| Crystal | System | Theory | Remark | Result |
|---|---|---|---|---|
| Si3H8(ads) → SiH3SiHSiH3(ads) + H(ads) over O-precovered (12.3 per nm²) Ru/Si-terminated RuSi(110) of the CsCl type | slab cell with a surface area of 0.97 nm² | harmonic transition-state theory on optB88-vdW//rev-vdW-DF2 | the same calculation in rev-vdW-DF2 missed its lab check on clean surfaces' barriers; the surface itself rearranges; an adsorbed state may be short-lived; the layer rearranges into a lower form than its reference; the layer has a lower arrangement that the search missed; the barrier may be too high, as the path starts above the reactants' lowest state; counts from the reactant's rearranged layer; the top may be too high, as its layer is in a higher form than the reactant's; the search may have missed a lower arrangement of the layer; may include a further rebuilding of the surface; a lower path, on which other bonds change too, may exist | log10 of the backward rate constant in s⁻¹ (300 °C, per site at unit coverages) 4.7 |
| the reaction O3* → O2* + O* on Ru(10-15) precovered with 0.6 cymene per nm² | 1.69 nm² cell, cymene: p-cymene | harmonic transition-state theory on rev-vdW-DF2 | this method missed its lab check on clean surfaces' barriers; an adsorbed state may be short-lived; it may split as it lands; the search may have missed a lower arrangement of the layer; no saddle, as the path falls straight to the products; may be too fast, as any rise to the separated fragments isn't counted; a reactant or product has no intact minimum | log10 of the backward rate constant in s⁻¹ (300 °C, per site at unit coverages) -18.9 |
| dissociation step *Rh(CH2CHCH2)(CO)2 → *Rh(CO)2 + *CH2CHCH2 on the (111) facet of Rh | - | harmonic transition-state theory on RPBE//rev-vdW-DF2 | a ligand is bound by another atom than usual; DFT didn't follow the whole path | log10 of the backward rate constant in s⁻¹ (300 °C, per site at unit coverages) 7.0 |
| Si3H8* → SiH3SiH2* + SiH3* on I-precovered, Si-terminated NbSi2(10-12) (5.2 I/nm²) | slab cell with a surface area of 1.53 nm² | harmonic transition-state theory on optB88-vdW//rev-vdW-DF2 | the same calculation in rev-vdW-DF2 missed its lab check on clean surfaces' barriers; the layer rearranges into a higher form than its reference, and a lower one may exist; an adsorbed state may be short-lived; DFT didn't follow the whole path | log10 of the backward rate constant in s⁻¹ (300 °C, per site at unit coverages) -3.6 |
| TiBr4* + H* -> TiBr3* + HBr* on Si/Ti-terminated C54 TiSi2 (131) (lattice parameters a < b < c) | - | harmonic transition-state theory on rev-vdW-DF2 | this method missed its lab check on barriers; the path's real top is probably higher; probably too high; only an estimate, as no saddle converged | log10 of the backward rate constant in s⁻¹ (300 °C, per site at unit coverages) 9.1 |
| reaction Hf(cyclo[CCHCHCHCH])(CH3)2(Cp)* → Hf(CH3)2(Cp)* + cyclo[CCHCHCHCH]* on Si-terminated HfSi(210) (axes b < c < a) | - | harmonic transition-state theory on RPBE//rev-vdW-DF2 | - | log10 of the backward rate constant in s⁻¹ (300 °C, per site at unit coverages) 0.5 |
| the reaction SiH2Cl2* → SiH2Cl* + Cl* on Si-terminated tetragonal WSi2(112) precovered with 14.5 Si per nm² | 1.24 nm² cell | harmonic transition-state theory on optB88-vdW//rev-vdW-DF2 | the same calculation in rev-vdW-DF2 missed its lab check on clean surfaces' barriers; the surface itself rearranges; the layer rearranges into a lower form than its reference; the search may have missed a lower arrangement of the layer | log10 of the backward rate constant in s⁻¹ (300 °C, per site at unit coverages) -7.1; log10 of the reaction probability per collision from the gas (300 °C) -3.0 |
| reaction SiH3CH3* → SiH2CH3* + H* on Ni/Si-terminated NiSi(111) precovered with 1.9 (Cp) per nm² | slab cell with a surface area of 1.54 nm² | harmonic transition-state theory on r2SCAN+rVV10//rev-vdW-DF2 | the same calculation in rev-vdW-DF2 missed its lab check on clean surfaces' barriers | log10 of the backward rate constant in s⁻¹ (300 °C, per site at unit coverages) -0.5 |
| the reaction Cu(hfac)2* → Cu(hfac)* + hfac* on Al/Cu-terminated θ-CuAl2(101) | hfac: hexafluoroacetylacetonate | harmonic transition-state theory on RPBE//rev-vdW-DF2 | the surface itself rearranges; the program warned about an electronic state; it probably has a faster way to split; no saddle was found on the path; further bonds break past the saddle | log10 of the backward rate constant in s⁻¹ (300 °C, per site at unit coverages) 9.7 |
| the reaction Co(cyclo[CCHCHCHCH])(CO)2* → Co(CO)2* + cyclo[CCHCHCHCH]* on Al/Co-terminated CoAl(110) | - | harmonic transition-state theory on rev-vdW-DF2 | this method missed its lab check on barriers; a ligand is bound by another atom than usual; no saddle, and the path may rise further | log10 of the backward rate constant in s⁻¹ (300 °C, per site at unit coverages) 6.3 |
| the reaction CH3CH2I* → C2H5* + I* on Mo(110) precovered with 2.3 acac per nm² | 1.75 nm² cell, acac: acetylacetonate | harmonic transition-state theory on RPBE//rev-vdW-DF2 | the layer rearranges into a higher form than its reference, and a lower one may exist; the layer has a lower arrangement that the search missed | log10 of the backward rate constant in s⁻¹ (300 °C, per site at unit coverages) -8.0 |
| dissociation of adsorbed SiH3Cl into SiH3* and Cl* on Si-terminated MoSi2(112) (tetragonal phase) bearing 1.8 C6H6 per nm² | slab cell with a surface area of 1.65 nm² | harmonic transition-state theory on r2SCAN+rVV10//rev-vdW-DF2 | the same calculation in rev-vdW-DF2 missed its lab check on clean surfaces' barriers; an adsorbed state may be short-lived | log10 of the backward rate constant in s⁻¹ (300 °C, per site at unit coverages) -1.7 |
| dissociation of adsorbed SiI3CH3 to adsorbed SiI2CH3 and I on Sc/Si-terminated ScSi(010) (unit cell with c < a < b) | - | harmonic transition-state theory on rev-vdW-DF2 | this method missed its lab check on barriers; it probably has a faster way to split; an earlier saddle may be higher; a reactant or product has no intact minimum | log10 of the backward rate constant in s⁻¹ (300 °C, per site at unit coverages) -2.1 |
| the reaction BH3* → BH2* + H* on Ir(111) precovered with 7.8 Cl per nm² | 1.03 nm² cell | harmonic transition-state theory on rev-vdW-DF2 | this method missed its lab check on clean surfaces' barriers; the layer rearranges into a higher form than its reference, and a lower one may exist; an adsorbed state may be short-lived; the search may have missed a lower arrangement of the layer; the saddle is mainly another motion than the bond's breaking; further bonds break past the saddle | log10 of the backward rate constant in s⁻¹ (300 °C, per site at unit coverages) 13.1 |
| reaction SiH3Cl* → SiH2Cl* + H* on Si-terminated CoSi2(111) precovered with 2.7 Me-amd per nm² | 1.49 nm² cell, Me-amd: N,N'-dimethylacetamidinate | harmonic transition-state theory on optB88-vdW//rev-vdW-DF2 | the same calculation in rev-vdW-DF2 missed its lab check on clean surfaces' barriers; the layer rearranges into a lower form than its reference; the layer has a lower arrangement that the search missed; DFT didn't follow the whole path | log10 of the backward rate constant in s⁻¹ (300 °C, per site at unit coverages) 0.8 |
| dissociation of adsorbed Si2H6 into SiH3SiH2* and H* on Si-terminated TaSi2(10-12) bearing 7.9 CH3 per nm² | slab cell with a surface area of 1.53 nm² | harmonic transition-state theory on r2SCAN+rVV10//rev-vdW-DF2 | the same calculation in rev-vdW-DF2 missed its lab check on clean surfaces' barriers; the surface itself rearranges; the layer rearranges into a higher form than its reference, and a lower one may exist; an adsorbed state may be short-lived; the layer has a lower arrangement that the search missed; the barrier may be too low, as DFT didn't follow the whole path | log10 of the backward rate constant in s⁻¹ (300 °C, per site at unit coverages) -0.5 |
| elementary step Si3H8* → SiH3SiHSiH3* + H* on CoSi(100) (Co/Si termination) precovered with 1.9 ethylcyclopentadienyl (EtCp) per nm² | slab cell with a surface area of 1.56 nm² | harmonic transition-state theory on r2SCAN+rVV10//rev-vdW-DF2 | the same calculation in rev-vdW-DF2 missed its lab check on clean surfaces' barriers; the barrier may be too high, as the path starts above the reactants' lowest state; the slab's lower magnetic state isn't used | log10 of the backward rate constant in s⁻¹ (300 °C, per site at unit coverages) 4.0; log10 of the reaction probability per collision from the gas (300 °C, if the layer doesn't block it) 0.0 |
| dissociation of adsorbed MoF into adsorbed Mo and F on Si-terminated Mo3Si(110) precovered with 14.8 Si per nm² | slab cell with a surface area of 1.35 nm² | harmonic transition-state theory on rev-vdW-DF2 | this method missed its lab check on clean surfaces' barriers; the surface itself rearranges; the layer rearranges into a higher form than its reference, and a lower one may exist; an adsorbed state may be short-lived; the layer has a lower arrangement that the search missed; the barrier may be too high, as the path starts above the reactants' lowest state; the saddle has no imaginary mode on a rigid slab; a lower path, on which other bonds change too, may exist | log10 of the backward rate constant in s⁻¹ (300 °C, per site at unit coverages) 6.3 |
| the reaction Mo(NH3)I4* → Mo(NH2)I4* + H* on Mo/N-terminated β-Mo2N(001) | - | harmonic transition-state theory on rev-vdW-DF2 | this method missed its lab check on barriers; close to its periodic image, so may depend on the cell's size; only an estimate, as no saddle converged; a reactant or product has no intact minimum | log10 of the backward rate constant in s⁻¹ (300 °C, per site at unit coverages) -2.6 |
| reaction Hf(N(CH3)2)4* + H* → Hf(N(CH3)2)3* + HN(CH3)2* on Hf/N-terminated HfN(100) | - | harmonic transition-state theory on r2SCAN+rVV10//rev-vdW-DF2 | the same calculation in rev-vdW-DF2 missed its lab check on barriers; the saddle is only one stage's, and another may be higher; DFT didn't follow the whole path | log10 of the backward rate constant in s⁻¹ (300 °C, per site at unit coverages) 0.0 |
| I2* cracking to 2 atomic I* on a NiAl(110) slab with an Al/Ni mixed termination | - | harmonic transition-state theory on RPBE//rev-vdW-DF2 | no saddle, as the path falls straight to the products; a reactant or product has no intact minimum | log10 of the backward rate constant in s⁻¹ (300 °C, per site at unit coverages) -1.1 |
| elementary step SiBr3N(CH3)2* + * → N(CH3)2* + SiBr3* on Si-terminated Mo5Si3(110) | - | harmonic transition-state theory on RPBE//rev-vdW-DF2 | only an estimate, as no saddle converged; further bonds break past the saddle | log10 of the backward rate constant in s⁻¹ (300 °C, per site at unit coverages) 7.0; log10 of the reaction probability per collision from the gas (300 °C) -12.6 |
| reaction Ni(Cp)* → Ni(cyclo[CCHCHCHCH])* + H* on Ni-terminated δ-Ni2Si(100) (axes b < a < c) | - | harmonic transition-state theory on rev-vdW-DF2 | this method missed its lab check on barriers; an adsorbate's ring lies on the surface, and has nearly left its metal | log10 of the backward rate constant in s⁻¹ (300 °C, per site at unit coverages) 11.1 |
| decomposition of adsorbed SiH3SiH2SiH2 to adsorbed SiH3SiH2 and adsorbed SiH2 on Si/Ti-terminated Ti5Si3(0001) | - | harmonic transition-state theory on RPBE//rev-vdW-DF2 | the program warned about an electronic state; only an estimate, as no saddle converged | log10 of the backward rate constant in s⁻¹ (300 °C, per site at unit coverages) -1.0 |